First-principles data

## Heusler TiMnCo₂ (No. 225)
the RPA on formation and cohesion (on r2SCAN's orbitals) results
cohesive energy in the random-phase approximation: 4.13 eV atom⁻¹